GaAs, Sn-for-Ga substitution adjacent to the H interstitial, charge +1, spin 1/2, about C3v symmetry, nucleus: As with 1 H at 1.56 Å, 3 Ga at 2.48 Å and 1 Sn at 2.95 Å, 2.95 Å from the atom with the most spin / DD-PBE0 on HSE06 geometries (remark: this charge is never the stable one) / quadrupole coupling constant e²qQ/h of ⁷⁵As 73.4 MHz / local spin population from Voronoi analysis 0.046 electrons